DFT results

Calculations on Hf4N5 (I4/m, tetragonal) with r²SCAN yield an adsorption energy of H less that of Cl by r2SCAN of 2.08 eV.